Crystal, Symmetry, System, Theory, Remark, Work function [eV]
Ti2MoPd, Fm-3m, "(110) surface, 8.8 Å film", HSE, -, 4.43
orthorhombic WAlO4, Cmmm, "(010) surface plane, t_film = 10.0 Å", HSE, doubtful, 5.31
tetragonal YScCu2, P4/mmm, "(110) surface plane, t_film = 9.4 Å", r2SCAN+SOC, -, 3.33
HfZrAsP, P-3m1, "(11-20) surface, 5.5 Å film", HSE, -, 3.99
monoclinic ordered Sn0.4Si0.2Ge0.4, C2/m, "(100) surface plane, t_film = 9.4 Å", GGA-PBEsol, -, 4.24
monoclinic Fe8Al2Si, C2/m, "(001) surface plane, t_film = 10.6 Å", GGA-PBEsol, -, 4.24
Ti2TaMo3, -, "(110) film, about 9 Å thick, with Nb for the outermost Ti", HSE, -, 4.65
Hf3Ti3GeSi2, P-62m, "(10-10) surface, 18.1 Å film", r²SCAN, -, 3.88
tetragonal Zr5Fe4Co, P4/mmm, "(110) surface plane, t_film = 8.8 Å", GGA-PBEsol, -, 4.12
tetragonal Nb3Si2, P4/mbm, "(101) surface plane, t_film = 7.7 Å", r²SCAN, -, 3.82
tetragonal ScZrP2, P4/mmm, "(110) surface plane, t_film = 5.2 Å", r²SCAN, doubtful, 3.74
ZrNi2Ga, -, "thin film exposing the (110) face, about 8 Å thick, with aluminum in place of the outermost gallium", MVS, -, 3.87
Mg3Y2Sc, P4/mmm, "(110) surface, 5.2 Å film", r²SCAN, -, 3.50
orthorhombic V2AuS4, Imm2, "(100) surface plane, t_film = 7.8 Å", WC, -, 4.77
tetragonal Ti6RhCu, I4/mmm, "(100) surface plane, t_film = 8.5 Å", HSE, -, 4.04
monoclinic Mg2PdAu6, C2/m, "(010) surface plane, t_film = 5.9 Å", r²SCAN, -, 4.57